| Crystal | Symmetry | System | Functional | Remark | Result |
|---|---|---|---|---|---|
| diamond cubic elemental silicon | Fd-3m | indium-carbon pair (In_Si–Cᵢ), net spin 1 μB at charge 0 and 0 μB at charge -1 | DD-r²SCAN | - | ε(0/−) − Ev 0.66 eV; Ec − ε(0/−) 0.49 eV |
| rhombohedral yttrium oxide fluoride | - | iron incorporated on the yttrium sublattice (FeY) | r²SCAN with HSE06 band edges | less sure for a partly filled d or f shell; a charge may not be stable; an unsure finite-size correction; the carriers may be the host's own; the host's gap may be too narrow; this method missed its lab check | ε(2−/3−) − Ev 6.38 eV; Ec − ε(2−/3−) 0.26 eV |
| interstitial Ni in amorphous Nb₂O₅ | - | mean over cells' lowest sites | DD-PBE0 on r²SCAN geometries | not checked against measurements; a learned potential made the glass; charge or spin leaves the guest in some cells; an electronic state is unsure | ε(+/0) − Ev 4.00 eV |
| interstitial W in amorphous GeS₂ | - | mean over cells' lowest sites | PBEsol on r²SCAN geometries | not checked against measurements; a learned potential made the glass; the guest binds to a flaw of the glass in some cells; inside a band | ε(4+/2+) − Ev -0.86 eV |
| rock-salt lead(II) selenide | Fm-3m | interstitial boron atom (Bᵢ) | DD-RSH-CAM | a lower state may be missing; spin-orbit coupling matters here, and is left out; this method missed its lab check | ε(3+/+) − Ev 0.49 eV; Ec − ε(3+/+) 0.04 eV |
| alpha-germanium monoselenide | - | interstitial silver atom (Agᵢ) | r²SCAN+rVV10 with HSE06 band edges | a lower state may be missing; less sure for a partly filled d or f shell | ε(+/−) − Ev 0.97 eV; Ec − ε(+/−) 0.38 eV |
| monoclinic hafnium dioxide | P2₁/c | tin-hydrogen pair (Sn_Hf–Hᵢ), net spin 1 μB at charge 0 and 0 μB at charge -1, in a metastable form at charge 0 | HISS | one charge is never the lowest (negative U); it has rearranged away from the named sites; this method missed its lab check | ε(0/−) − Ev 3.24 eV; Ec − ε(0/−) 3.33 eV |
| tetragonal strontium titanium oxide | I4/mcm | titanium vacancy (VTi), net spin 0 μB at charge 0 and 1 μB at charge -1, in a metastable form at charge 0 | DD-r²SCAN | a lower electronic state was found; one charge is never the lowest (negative U); one charge would lose its carrier to a band; depends on the cell's size; the host itself traps this carrier about as well; may include a distortion of the host itself | ε(0/−) − Ev -0.06 eV; Ec − ε(0/−) 3.81 eV |
| rutile MgF2 | P42/mnm | interstitial W | DD-RSH-CAM | a lower state may be missing; spin-orbit coupling matters here, and is left out; less sure for a partly filled d or f shell; a charge may not be stable; the host's gap may be too wide; this method missed its lab check | ε(3+/2+) − Ev 9.87 eV; Ec − ε(3+/2+) 4.35 eV; ε(2+/+) − Ev 9.88 eV; Ec − ε(2+/+) 4.34 eV |
| rhombohedral lanthanum aluminum oxide | R-3c | manganese incorporated on the aluminum sublattice (MnAl), net spin 3 μB at charge +1 and 4 μB at charge 0 | HSE06 | - | ε(+/0) − Ev 2.54 eV; Ec − ε(+/0) 2.93 eV |
| ordered GeSe₀.₂₅S₀.₇₅ | P-1 | interstitial tantalum atom (Taᵢ), an ordered alloy | DD-RSH-CAM | a lower state may be missing; spin-orbit coupling matters here, and is left out; less sure for a partly filled d or f shell; a charge may not be stable; an unsure finite-size correction; this method missed its lab check | ε(5+/4+) − Ev 0.03 eV; Ec − ε(5+/4+) 1.55 eV |
| orthorhombic lead zirconium oxide | - | hafnium incorporated on the lead sublattice (HfPb), on the 4g site with 4 O neighbours at a mean 2.50 Å | HSE06 | not converged with the cell's size; spin-orbit coupling matters here, and is left out; less sure for a partly filled d or f shell; the host's gap is unsure | ε(0/−) − Ev 3.34 eV; Ec − ε(0/−) 0.58 eV |
| in-plane C_Se–C_Se neighbour pair in unsupported monolayer 2H-WSe₂ | - | - | r²SCAN+rVV10 + SOC | such values missed their lab check | ε(0/−) − Ev 0.76 eV; Ec − ε(0/−) 0.65 eV; Fermi-level position of the 0/-1 charge-state transition, with the vacuum level as zero -4.33 eV; ε(−/2−) − Ev 1.77 eV; Ec − ε(−/2−) -0.36 eV; Fermi-level position of the -1/-2 charge-state transition, with the vacuum level as zero -3.32 eV |
| substitutional Zr on the S site in freestanding 2H-MoS₂ monolayer | - | - | r²SCAN+rVV10 + SOC | such values missed their lab check | ε(+/0) − Ev 0.11 eV; Ec − ε(+/0) 1.62 eV; Fermi-level position of the +1/0 charge-state transition, with the vacuum level as zero -6.01 eV |
| zinc-blende ZnS | - | tin incorporated on the zinc sublattice (SnZn), in its lowest form at each charge | DD-r²SCAN | not checked against measurements | ε(+/0) − Ev 2.10 eV; rate of change with pressure of ET − EV for the (+1/0) level 20 meV/GPa; pressure coefficient of EC − ε(+1/0) 41 meV/GPa |
| baddeleyite (zirconium oxide) | - | tantalum-vacancy pair (TaZr–VO), in its lowest form at each charge | DD-r²SCAN | its two charges lie on unlike sites or axes; not checked against measurements | ε(+/0) − Ev 4.76 eV; rate of change with pressure of ET − EV for the (+1/0) level 9 meV/GPa; pressure coefficient of EC − ε(+1/0) -7 meV/GPa |
| ordered In₀.₇₅Al₀.₂₅As | P-43m | potassium incorporated on the aluminum sublattice (KAl), an ordered alloy | r²SCAN+rVV10 with HSE06 band edges | spin-orbit coupling matters here, and is left out; may be too deep; a charge may not be stable | ε(+/0) − Ev 0.10 eV; Ec − ε(+/0) 0.93 eV |
| an adatom of Cr on free-standing monolayer 1T-SnS2 | - | - | r²SCAN+rVV10 + SOC | at one charge the adatom has sunk in, nearly as a split interstitial; such values missed their lab check | ε(2+/+) − Ev -0.06 eV; Ec − ε(2+/+) 2.02 eV; Fermi-level position of the +2/+1 charge-state transition, with the vacuum level as zero -7.17 eV |
| interstitial Sr in amorphous AlN | - | mean over cells' lowest sites | r²SCAN | not checked against measurements; a learned potential made the glass; a charge between them is left out, as it didn't stay on the guest | ε(2+/0) − Ev 1.86 eV |
| ordered Ga₀.₂₅Al₀.₇₅P | P-43m | interstitial oxygen atom (Oᵢ), an ordered alloy | HSE06 | a lower state may be missing; this method missed its lab check | ε(0/2−) − Ev 1.67 eV; Ec − ε(0/2−) 0.63 eV |
| 4H-SiC | P63mc | Al on Si's site next to interstitial C, in its lowest form at each charge | r²SCAN | its two charges lie on unlike sites or axes; not checked against measurements | ε(+/0) − Ev 1.13 eV; rate of change with pressure of ET − EV for the (+1/0) level 0 meV/GPa; pressure coefficient of EC − ε(+1/0) 3 meV/GPa |
| wurtzite beryllia | - | gadolinium incorporated on the beryllium sublattice (GdBe) | G0W0 from r²SCAN + r²SCAN relaxation energies | the host's gap may be too narrow; not converged with the cell's size; not checked against measurements; 4f levels left out | ε(0/−) − Ev 9.10 eV; ε(−/2−) − Ev 9.40 eV |
| alpha-arsenic(III) telluride | C2/m | cadmium incorporated on the arsenic sublattice (CdAs), on the 4i site with 6 Te neighbours at a mean 2.87 Å | DD-RSH-CAM + a hydrogenic model with r²SCAN's band mass | spin-orbit coupling matters here, and is left out; this method missed its lab check | ε(0/−) − Ev 0.00 eV; Ec − ε(0/−) 0.60 eV |
| 2H-molybdenum(IV) selenide | - | potassium incorporated on the molybdenum sublattice (KMo) | r²SCAN+rVV10 with HSE06 band edges | a charge may not be stable | ε(0/−) − Ev 0.34 eV; Ec − ε(0/−) 1.05 eV |
| silicon carbodiimide nitride | Aea2 | interstitial tantalum atom (Taᵢ) | DD-RSH-CAM | a lower state may be missing; spin-orbit coupling matters here, and is left out; less sure for a partly filled d or f shell; this method missed its lab check | ε(2+/+) − Ev 2.66 eV; Ec − ε(2+/+) 4.80 eV |
| ordered GeSe₀.₇₅S₀.₂₅ | P-1 | antimony incorporated on the sulfur sublattice (SbS), an ordered alloy | r²SCAN+rVV10 with HSE06 band edges | this method missed its lab check | ε(0/−) − Ev 0.20 eV; Ec − ε(0/−) 1.26 eV |
| c-boron monoarsenide | - | arsenic-arsenic pair (AsB–AsB), in its lowest form at each charge | r²SCAN | not checked against measurements | ε(+/0) − Ev 0.69 eV; rate of change with pressure of ET − EV for the (+1/0) level -1 meV/GPa; pressure coefficient of EC − ε(+1/0) -6 meV/GPa |
| bixbyite In2O3 | Ia-3 | Co on In's site, on the In site with 6 O neighbours at a mean 2.18 Å, net spin 4 μB at charge 0 and 3 μB at charge -1 | DD-r²SCAN | - | ε(0/−) − Ev 2.46 eV; Ec − ε(0/−) 1.06 eV |
| beta-gallia | - | sulfur-vacancy pair (SO–VGa), on the Ga site with 4 O neighbours at a mean 1.84 Å and the O site with 3 Ga neighbours at a mean 1.91 Å, net spin 1 μB at charge -2 and 0 μB at charge -3 | HSE06 | one charge is never the lowest (negative U) | ε(2−/3−) − Ev 2.95 eV; Ec − ε(2−/3−) 1.25 eV |
| ordered Hf₀.₅Zr₀.₅O₂ | Cmmm | silver incorporated on the hafnium sublattice (AgHf) | HSE06 | less sure for a partly filled d or f shell; a charge may not be stable; the host's gap may be too narrow | ε(+/0) − Ev 0.75 eV; Ec − ε(+/0) 4.61 eV; ε(0/−) − Ev 0.95 eV; Ec − ε(0/−) 4.40 eV |
| ordered Mg₀.₇₅Cd₀.₂₅Te | P-43m | niobium incorporated on the magnesium sublattice (NbMg), an ordered alloy | G0W0 from r²SCAN + r²SCAN+rVV10 relaxation energies | spin-orbit coupling matters here, and is left out; less sure for a partly filled d or f shell; a charge may not be stable; an unsure finite-size correction; the host's gap may be too narrow; not converged with the cell's size; not checked against measurements | ε(3+/2+) − Ev 0.38 eV |
| rhombohedral BaTiO3 | R3m | N on O's site | r²SCAN with HSE06 band edges | an unsure finite-size correction; the host's gap is unsure; this method missed its lab check | ε(5+/4+) − Ev 0.53 eV; Ec − ε(5+/4+) 3.43 eV |